First-principles data

monoclinic Hf2SeSTe2 (C2/m, No. 12) by MS1 (remark: doubtful: it includes the strain energy of another functional's geometry) -> energy of mixing ΔE_mix (reference states: HfSTe and HfSeTe, both in space group P2/m) 1.394 meV atom⁻¹